Computed values

## the gas-phase reaction GaCl2(OMe) → GaHCl2 + HCHO
ωB97M-V//PBE0-D3(BJ) results
remark: not checked against measurements
activation enthalpy at 298 K (one step): 159.3 kJ/mol
Gibbs energy of activation at 298 K and 1 bar (one step): 164 kJ/mol
Gibbs energy of activation at 500 K and 1 bar (one step): 166 kJ/mol
Gibbs energy of activation at 700 K and 1 bar (one step): 167 kJ/mol

## protonolysis reaction SiHCl3(g) + CH3CH(CH3)OH(g) → SiHCl2OCH(CH3)2(g) + HCl(g)
CCSD(T)//ωB97X-D3(BJ) results
remark: the same calculation in ωB97M-V missed its lab check on activation energies
activation enthalpy at 298 K (from separated reactants, singlet path): 44.2 kJ/mol

## gas-phase reaction BMe3 + NH3 → BMe2(NH2) + CH4
CCSD(T)//PBE0-D3(BJ) results
remark: not checked against measurements; the barrier from the reactants' complex may be much higher
activation enthalpy at 298 K (one step, from separated reactants): 97.0 kJ/mol

## gas-phase reaction NiCp2 + HF → NiCpF + CpH
PBE0-D3(BJ) results
remark: not checked against measurements; the saddle lies below the separated products; the barrier from the reactants' complex may be much higher
activation enthalpy at 298 K (one step, from separated reactants): 59.7 kJ/mol
activation entropy at 298 K and 1 bar (one step, from separated reactants): -115 J/(mol K)

## gas-phase reaction PH2(hmds) → PH + SiMe3(NHSiMe3), hmds: bis(trimethylsilyl)amido
CCSD(T)//PBE0-D3(BJ) results
remark: not checked against measurements; the products need a change of spin
activation enthalpy at 298 K (one step): 225.0 kJ/mol

## bimolecular gas-phase insertion step SiH2 + WF6 → W(SiH2F)F5
PW6B95-D3(BJ)//ωB97X-D3(BJ) results
remark: the same calculation in ωB97M-V missed its lab check on activation energies
activation enthalpy at 298 K (from separated reactants, singlet path): 1.4 kJ/mol

## gas-phase reaction Hf(CH3O)(MeCp)2(CH3) + SiH3NHSiH3 → Hf(N(SiH3)2)(MeCp)2(CH3) + CH3OH, second reactant: a molecular model of an imide bridge; surface modeled: silicon nitride
PW6B95-D3(BJ)//ωB97X-D3(BJ) results
remark: not checked against measurements
activation enthalpy at 298 K (from separated reactants, singlet path): 45.8 kJ/mol

## gas-phase reaction Zr(NMe2)4 + NH3 → Zr(NH2)(NMe2)3 + HNMe2
ωB97M(2)//PBE0-D3(BJ) results
remark: not checked against measurements; the barrier from the reactants' complex may be much higher
activation enthalpy at 298 K (one step, from separated reactants): 10.9 kJ/mol